First-principles data

crystal & case & theory & remark & result \\
\hline
Ti-doped t-ZrO₂ (P42/nmc, 6.25% Ti on cation sites) & on a (111) polar-phase template at -3% epitaxial strain, in its own energetically favored orientation, one Zr₃₀Ti₂O₆₄ quasirandom configuration & r2SCAN+rVV10 & the tetragonal cell is distorted, and is tetragonal only on average & mean Born effective charge of Ti 5.18 e; mean Born effective charge of Zr 5.32 e; mean Born effective charge of O -2.66 e \\
tetragonal (P42/nmc) Hf0.5Zr0.5O2 with Ti on 6.25% of the cation sites & stress-free, one quasi-random Hf15Zr15Ti2O64 cell & r2SCAN+rVV10 & the cell is held, and may deform if free & mean Born effective charge of Ti 5.10 e; mean Born effective charge of Hf 5.33 e; mean Born effective charge of Zr 5.40 e; mean Born effective charge of O -2.68 e \\
polar orthorhombic (Pca21) HfO2 with Ti on 6.25% of the cation sites & (001) film at 0% biaxial strain, one quasi-random Hf30Ti2O64 cell & r2SCAN+rVV10 & - & mean Born effective charge of Ti 5.19 e; mean Born effective charge of Hf 5.23 e; mean Born effective charge of O -2.61 e \\